First-principles data

Zinc incorporated on the silicon sublattice in 4H-silicon carbide [P6_3mc] (4H polytype, charge +1, spin 3/2, on the hexagonal site of Si, about C3v symmetry) was studied in r2SCAN on HSE06 geometries, where its net spin on all the C atoms equals 2.69 electrons, its net spin on all the Si atoms equals 0.10 electrons and its net spin on all the Zn atoms equals 0.21 electrons.